Simulation summary

Bis(ethylcyclopentadienyl)ruthenium adsorbed on a full inhibitor layer of butanethiol (bound by BuSH → C4H9* + S* + ½ H2; 2.7 per nm²), less one molecule per cell, on clean W(110) (1.48 nm² supercell, gas pressure 10 Pa) was studied in transition-state theory on rev-vdW-DF2//r2SCAN+rVV10 (remark: not checked against measurements; with estimated vibrations), where its log10 of the equilibrium fractional coverage by the intact molecule at 250 °C, ignoring reactions equals 0.0. Within r2SCAN+rVV10, the reaction O-[C3H9Si]* + Mo(NMe2)4 → O-Mo(NMe2)3* + [C3H9Si]NMe2 (Mo(NMe2)4 = tetrakis(dimethylamido)molybdenum) at a full inhibitor layer of (dimethylamino)trimethylsilane (bound by SiMe3(NMe2) + H* → SiC3H9* + C2H7N; 2.7 per nm²), less one molecule per cell, on non-crystalline Al2O3 with 7.2 surface OH groups per square nanometer (surface cell area 1.11 nm²) (remark: an unconfirmed saddle; one patch of a glass that a learned potential made; the slab has a lower form) is found to have a d_TS(Si–N), reacting atoms of 2.45 angstrom, a d_TS(Mo–O), reacting atoms of 2.20 angstrom, a d_TS(Si–O), reacting atoms of 1.76 angstrom and a d_TS(Mo–N), reacting atoms of 2.09 angstrom. fluorinated MgO(111), with 13.1 bridging F per nm² was studied in r2SCAN ΔSCF on r2SCAN+rVV10 geometries (remark: its lab check passed, but had no case like this), where its O 1s core ionization energy at an interior site around 3 Å deep (from the vacuum level, calibrated to one experimental peak) equals 536.69 eV. Within transition-state theory on HSE06-D3(BJ)//r2SCAN+rVV10, the reaction PH3 → PH2* + H* on adsorbate-free Si0.5Ge0.5(100) with p(2×2) dimer buckling (1.22 nm² supercell, gas pressure 10 Pa) (remark: r2SCAN+rVV10 missed its lab check on sticking probabilities; a lower path may exist; one random arrangement of the alloy) is found to have an Arrhenius activation energy for reaction from the adsorbed state (250 °C) of 0.52 eV, a log10 k_fwd (k_fwd in s⁻¹, adsorbed reactant) at 250 °C of 7.5, a log10(k_rev/s⁻¹) at 250 °C of 3.9 and a log₁₀ of the forward reaction rate per surface site (s⁻¹) at 250 °C, back reaction ignored of 4.6. gaseous MoCl(OEt) (name: chloro(ethoxo)molybdenum) was studied in r2SCAN-D4//ωB97X-D3(BJ), where its E(triplet) − E(quintet) equals 0.72 eV. A surface O atom (bonded to 2 Zn, and to Cl of the adsorbate; 0.9 Å below the adsorbate-free surface's top heavy atom) beside reacted Cl2 (split into Cl (on Zn) and Cl (on O and Zn)) on bare a-InGaZnO4 (at a coverage of 0.86/nm²) was studied in HSE06 ΔSCF on r2SCAN+rVV10 geometries (remark: its lab check passed, but had no case like this; one small patch, and a learned potential made the glass; other products may be lower; less sure, as electrons probably drifted into a level that the hole pulls down), where its oxygen 1s ionisation energy referred to the adsorbate-free surface's vacuum level after calibration against a single measured line equals 538.66 eV and its XPS chemical shift of O 1s from the substrate component equals 2.61 eV. Within rev-vdW-DF2, O2 on S's site in free-standing monolayer 1T-PtS2 (remark: such values missed their lab check) is found to have a (+/0) donor level above the valence band of -0.30 eV, a (+/0) donor level below the conduction band of 2.06 eV, a defect level ε(+1/0) with respect to the vacuum level of -6.86 eV, a (0/−) acceptor level above the valence band of 2.08 eV, a (0/−) acceptor level below the conduction band of -0.32 eV and a defect level ε(0/-1) with respect to the vacuum level of -4.48 eV. Within PBEsol on r2SCAN geometries, the model's 3 O atoms bonded to three Hf and one Ta in the amorphous HfO2 in a stack of amorphous HfO2 layer between (001)-oriented TaN electrodes with an additional 4.8 oxygen atoms per square nanometre (remark: atoms' shifts narrowly missed their lab check; one small model of the interface; the stack has a lower, rebuilt form; the shift's zero is unsure by a few tenths of an eV) is found to have a site-averaged initial-state O 1s XPS shift relative to the mean line 3 to 5.5 Å away from the metal in amorphous HfO2 of 0.08 eV, an O 1s ΔBE (initial state, min) vs. the a-HfO2 average at 3–5.5 Å from the metal of -0.09 eV and a highest oxygen 1s core-level binding-energy shift (initial state) from the average over the amorphous HfO2 region 3 to 5.5 Å from the metal of 0.27 eV. a 4-layer stack of InSe in AbbA CaaC AccA CaaC stacking (sites labeled bottom to top, uppercase for anions and lowercase for cations) was studied in rev-vdW-DF2 (remark: not checked against measurements), where its site-averaged electrostatic potential difference φ_2 − φ_1 (layers indexed bottom to top) equals 27.9 mV, its site-averaged electrostatic potential difference φ_3 − φ_2 (layers indexed bottom to top) equals -3.9 mV and its site-averaged electrostatic potential difference φ_4 − φ_3 (layers indexed bottom to top) equals -20.2 mV. Within RPBE, V_O near the a-SiO2/1L-MoS2 interface (2.5 Å into the amorphous SiO2 from interface 1, total charge 0, reaction: among the atoms of Si-Si + a free H atom, a step that breaks S-H and Si-Si and forms Si-O and Si-H) (remark: one path at one site in one model; a more direct path may be much lower; may include a change elsewhere in the stack; more than one step, with one saddle converged; not checked against measurements) is found to have an energy of the transition state relative to the neutral site alone and a free H atom of 0.04 eV. The reaction Ga-O + H2O → Ga-OH + H-O of one molecule with one Ga-O bond in Ga2O3 (amorphous) (saddle-point configuration, one Ga–O bond (1.89 Å) picked for low saddle-point energy, attacked Ga bound to 5 O, leaving O shared by 3 Ga, angles of 103° and 118° with this bond) was studied in r2SCAN+rVV10 (remark: a learned potential made the glass), where its atoms-in-molecules (AIM) charge on the Ga undergoing attack equals 1.96 e, its partial charge (Bader) on the leaving O equals -1.26 e, its atoms-in-molecules (AIM) net charge of the molecule's oxygen equals -1.30 e and its QTAIM charge of the transferred H atom equals 0.65 e. Within ωB97M-V/C-PCM//B3LYP-D4 with no outer waters, the complexation reaction [Cr(H2O)6]³⁺ + C3H2O4²⁻ = [Cr(C3H2O4)(H2O)4]⁺ + 2 H2O in water (ligand, in any protonation state: malonate) (remark: the same calculation in ωB97M-V/SMD missed its lab check) is found to have a log₁₀ K_bind (25 °C) of 41.5.